HfO2 (amorphous, bare surface), reaction HfCp(NMe2)3 → Hf(C5H5)(NMe2)2* + NMe2* (HfCp(NMe2)3 = (cyclopentadienyl)tris(dimethylamido)hafnium), 1.19 nm² supercell, gas pressure 10 Pa / transition-state theory on HSE06-D3(BJ)//r2SCAN+rVV10 (remark: r2SCAN+rVV10 missed its lab check on sticking probabilities; crowded by its periodic images; one patch of a glass that a learned potential made) / Arrhenius activation energy of the reaction from the adsorbed state (250 °C) 0.33 eV / log10 of the rate constant of the reaction from the adsorbed state in s⁻¹ (250 °C) 10.5
a-SiO2 (4.1 OH/nm²), reaction O-H* + LaCp3 → O-La(C5H5)2* + CpH (LaCp3 = tris(cyclopentadienyl)lanthanum) at a full inhibitor layer of (dimethylamino)trimethylsilane (bound by SiMe3(NMe2) + H* → SiC3H9* + C2H7N; 2.8 per nm²), less one molecule per cell,, 1.45 nm² supercell, gas pressure 10 Pa / transition-state theory on ωB97M-V//r2SCAN+rVV10 (remark: not checked against measurements; one patch of a glass that a learned potential made; the slab has a lower form; with estimated vibrations) / log10 of the net rate per site in s⁻¹, ignoring competing reactions (150 °C) 1.9 / log10 of the net rate per site in s⁻¹, ignoring competing reactions (250 °C) 1.2 / log10 of the net rate per site in s⁻¹, ignoring competing reactions (350 °C) 0.7
TiN(100) (clean surface), reaction Si2Cl6 → Si(SiCl3)Cl2* + Cl* at a full inhibitor layer of aniline (bound by aniline → C6H6N* + ½ H2; 4.5 per nm²), less one molecule per cell,, supercell area of 1.78 nm² / r2SCAN+rVV10 (remark: not checked against measurements; from a constrained structure, not a true saddle; the top may be a constrained point on the way into the layer) / transition-state energy (relative to the separated reactants) 0.19 eV / shift of the transition-state energy by the inhibitor (inhibited less uninhibited surface, each at its best site) 3.13 eV